Crystal	Space group	Case	Method	Remark	Result
CdMn3O14Sb4	#152	-	r²SCAN+U	the magnetic order is undecided	net magnetic moment 0.2 μB/atom
GeSiSe3	C2/m	-	DD-r²SCANH with spin-orbit coupling	-	calculated band gap 1.8 eV
Cs2Hg2ZnTe4	Ibam	-	r²SCAN+rVV10	-	density 6.27 g/cm³; energy above competing phases -3 meV/atom; cohesive energy 2.35 eV/atom
rock-salt MnO	Fm-3m	element: O	harmonic phonons (r²SCAN+U, with PBEsol+U's Born charges)	-	root-mean-square displacement of O along one axis at 0 K by r2SCAN+U 0.058 Å; root-mean-square displacement of O along one axis at 298 K by r2SCAN+U 0.08 Å
I4NbO2Ta	#1	-	r²SCAN+D4	-	shear modulus 22 GPa; Young's modulus 54 GPa
CeInNSe2	R-3m	(0001) surface	DFT-r2SCAN	-	surface energy 0.0 J/m2
Al3Ga2Lu3O12	#230	-	r²SCANh	-	calculated least direct gap 6.14 eV; density 7.21 g/cm³; energy above competing phases 15 meV/atom
Mo2O7Rb2(01-11) surface	#164	-	DFT-r2SCAN	-	surface energy 0.2 J/m2